According to rev-vdW-DF2, the band of the bend of OH bonded to Si (the higher in wavenumber of 2 such; one mode per cell) at the reacting site after the step O-H* + SiMe3(OEt) → O-SiMe2(OEt)* + CH4 on hydroxylated (101) face of α-cristobalite SiO2 with 4.9 OH nm⁻² present as single silanols (lateral cell size 1.6 nm²) (remark: such values missed their lab check in r2SCAN+rVV10; the product may have lower forms) has a harm. freq. of 1058 cm⁻¹.